According to r2SCAN+rVV10, the band of the O-H stretch of hydrogen-bonded OH bonded to Si (2 modes per cell) at the reacting site after the step Hf-O-H* + SiH(NMe2)3 → Hf-O-SiH(NMe2)2* + HNMe2 (earlier: HfCl4 binds at O-H and loses Cl as HCl, then H2O replaces the grafted group's Cl with OH, releasing HCl (three times)) on α-cristobalite SiO2(101) with 4.9 single silanols per nm² (1.6 nm² cell) (remark: not checked against measurements; the product may have lower forms) has an absolute IR intensity A per cell (E-field perpendicular to the surface) of 720 km/mol.